| Formula | Symmetry | Case | Method | Remark | Result |
|---|---|---|---|---|---|
| trigonal ScVBr₆ | P-31m | Ti incorporated on the Sc sublattice (Ti_Sc), 1 in 6 | DFT (LDA) | - | net spin magnetisation per cell 12.75 Bohr magnetons; maximum spin magnetic moment on a single atom 1.856 Bohr magnetons |
| orthorhombic HfTiSi₄ | F222 | neutral Si monovacancy (V_Si) (14-fold site), 36-atom cell, from the pure elements | DFT (PBEsol) | - | defect formation enthalpy ΔHf 2.62 eV |
| Tl2WCl6 | Fm-3m | (111) surface, 11.6 Å film | PET-OMAD-S (machine-learned potential) | - | surface energy 0.07 J/m2 |
| trigonal Cu₆TeS₂Se₃ | P3m1 | - | MACE-MPA-0 (machine-learned potential) | - | maximum phonon frequency at Γ (simulation cell) 302.1 cm⁻¹ |
| cristobalite-type boron phosphate | I-4 | Ge incorporated on the B sublattice (Ge_B), 1 in 5 | optB88-vdW | - | net spin magnetisation per cell 1 Bohr magnetons; maximum spin magnetic moment on a single atom 0.346 Bohr magnetons |
| HfZrSi₂ | - | film, in (010) orientation,, about 11 Å thick (on the ordered crystal's own axes), with Ti for the outermost Zr | DFT (r2SCAN) | - | density of states within about 0.2 eV of the Fermi energy 0.481 states/eV per atom; spin polarization near EF -11.23 %; maximum spin magnetic moment on a single atom 0.771 Bohr magnetons |
| tetragonal Cu₂TlInSe₄ | I-4 | Pt incorporated on the Cu sublattice (Pt_Cu) (site 2 of 2), 1 in 8 | DFT (PBEsol) | doubtful: it includes the strain energy of another functional's geometry | energy of substitution 1.19 eV |
| monoclinic SnGeSi | C2/m | (100) face, 18.6 Å film, hydrogen-capped | DFT (LDA) | - | CBM depth below vacuum 4.28 eV |